| Crystal | Space group | Case | Method | Remark | Result |
|---|---|---|---|---|---|
| α-PbO2-type germanium dioxide | - | Ge vacancy | r2SCAN with HSE06 band edges | further charges may be stable | (-3/-4) thermodynamic transition level above the valence band edge 2.95 eV; (-3/-4) thermodynamic transition level below the conduction band edge 1.03 eV |
| polar orthorhombic hafnium oxide | #29 | Zr incorporated on the Hf sublattice adjacent to Al incorporated on the Hf sublattice | HSE06 | shallow levels aren't counted | lowest charge at which the defect is stable -1 e |
| CaBiRu₂O₇ | #227 | random-alloy phase | r2SCAN | - | formation energy -1.65 eV per atom |
| CaNb2O6 | Pbcn | (100) surface, ending in half a plane of Ca over O | r2SCAN | - | average surface stress (f_xx + f_yy)/2 (positive in tension) -1.7 N/m |
| filled skutterudite Ru₄CeP₁₂ (110) | - | P termination above 2 P, from the bulk band edges | r2SCAN | - | ionization potential (IP) 4.89 eV |
| Mg2OSe | Pmmn | Co on Mg's site, site 2a at 0.25 0.25 0.17 | HSE06 | - | (0/-1) thermodynamic transition level above the valence band edge 2.28 eV; (0/-1) thermodynamic transition level below the conduction band edge 1.29 eV |
| Ir₀.₀₈₃Bi₁.₉₁₇Te₃ | #166 | random-alloy phase | r2SCAN+rVV10 | - | average nearest-neighbor distance d(Bi–Te) 3.16 Å; average nearest-neighbor distance d(Ir–Te) 2.71 Å |
| diamond cubic Si | Fd-3m | As on Si's site next to S on Si's site | HSE06 | shallow levels aren't counted | highest stable charge state 1 e; lowest charge at which the defect is stable 0 e |
| Na2UO2(BO3) | Cmcm | (100) surface, ending in Na (out of NaO) over O (out of NaO) and UO3B, from the bulk band edges | r2SCAN+U | - | ionization potential (IP) 2.08 eV |
| PtSeS | #12 | - | r2SCAN+rVV10 | - | calculated band gap of the monolayer 1.67 eV; calculated minimum vertical band gap of the free-standing layer 1.77 eV; calculated monolayer bandgap with SOC 1.59 eV |
| scheelite-type calcium molybdate | - | - | r2SCAN | - | minimum molybdenum–oxygen bond distance d_min 1.78 Å; minimum calcium–oxygen bond distance d_min 2.44 Å |
| Mn₃NiCu₂O₈ (011̄2) | #166 | 2 O termination above NiMn and, on the other side, Cu termination above Mn₂O₄ | r2SCAN | - | mean specific surface energy 1.05 J m⁻²; mean tensile surface stress averaged over in-plane directions 1.2 N/m |